Simulation summary

## Li$_4$UO$_5$ in No. 87, magnesium on the lithium site
HSE06 results
(+1/0) level relative to the valence band maximum: 3.29 eV
(+1/0) level's depth below the conduction band minimum: 0.75 eV

## Ge4Se9 in Pca21, Sb on Se's site, site 4a at 0.15 0.34 0.48
r²SCAN+rVV10 with HSE06 band edges results
(+1/0) level relative to the valence band maximum: 0.69 eV
(+1/0) level's depth below the conduction band minimum: 1.58 eV
(0/-1) level relative to the valence band maximum: 1.61 eV
(0/-1) level's depth below the conduction band minimum: 0.66 eV

## Bi$_5$O$_7$(NO$_3$) (pentabismuth heptaoxide nitrate) in No. 14, magnesium on the bismuth site, site 4e at 0.3 0.56 0.41
HSE06 results
remark: further charges may be stable
(0/-1) level relative to the valence band maximum: 0.68 eV
(0/-1) level's depth below the conduction band minimum: 3.24 eV

## Ba$_2$YGaTe$_5$ in No. 36, yttrium vacancy
HSE06 results
remark: further charges may be stable
(+1/-3) level relative to the valence band maximum: 0.82 eV
(+1/-3) level's depth below the conduction band minimum: 0.26 eV

## ordered Mg$_{0.5}$Cd$_{0.5}$Se in No. 160, lithium on the magnesium site
r²SCAN+rVV10 with HSE06 band edges results
remark: further charges may be stable
(0/-1) level relative to the valence band maximum: 0.48 eV
(0/-1) level's depth below the conduction band minimum: 1.83 eV

## KC3O4N3 in C2/m, interstitial H
r²SCAN with HSE06 band edges results
(+1/0) level relative to the valence band maximum: 0.57 eV
(+1/0) level's depth below the conduction band minimum: 1.04 eV

## 4H-SiC in P63mc, S on C's site next to a vacancy of C
r2SCAN results
remark: S_C–v_C(+4) may not be converged
(+4/+3) level relative to the valence band maximum: 0.07 eV

## Cs$_2$Te$_2$ in No. 55, tellurium vacancy
HSE06 results
(0/-1) level relative to the valence band maximum: 1.53 eV
(0/-1) level's depth below the conduction band minimum: 0.30 eV
(-1/-2) level relative to the valence band maximum: 1.68 eV
(-1/-2) level's depth below the conduction band minimum: 0.15 eV